Computed values

## unsupported 4-cation-layer (111) slab cleaved from ferroelectric o-Hf0.5Zr0.5O2 (Pca21), spontaneous polarization along c, Hf/Zr/Hf/Zr plane sequence, 1 OH⁻/45 Å² added to the + face, 1 H⁺/45 Å² to the − face
r²SCAN+rVV10 results
remark: not checked against measurements
average bond length in cation layer 1 from the positive polar surface: 2.141 angstrom
average bond length in cation layer 2 from the positive polar surface: 2.138 angstrom
average bond length in cation layer 3 from the positive polar surface: 2.140 angstrom
average bond length in cation layer 4 from the positive polar surface: 2.119 angstrom

## freestanding HfO2 membrane with (201) faces and 12 cation layers, derived from the antipolar orthorhombic Pbca polymorph, Miller indices referred to a 10.0 × 5.2 × 5.0 Å cell, clean surface
r²SCAN+rVV10 results
remark: not checked against measurements
bond length averaged over cation layer 1 as counted from each of the two surfaces: 2.050 angstrom
bond length averaged over cation layer 2 as counted from each of the two surfaces: 2.134 angstrom
bond length averaged over cation layer 3 as counted from each of the two surfaces: 2.148 angstrom
bond length averaged over cation layer 4 as counted from each of the two surfaces: 2.133 angstrom
bond length averaged over cation layer 5 as counted from each of the two surfaces: 2.132 angstrom
bond length averaged over cation layer 6 as counted from each of the two surfaces: 2.133 angstrom

## slab model of the monoclinic ZrO2 (111) surface (P21/c, free-standing, 3 cation layers), F substituted for O at 2 F per O, 4 O replaced per 49 Å² on each face
r²SCAN+rVV10 results
remark: not checked against measurements
bond length averaged over cation layer 1 as counted from each of the two surfaces: 2.099 angstrom
bond length averaged over cation layer 2 as counted from each of the two surfaces: 2.146 angstrom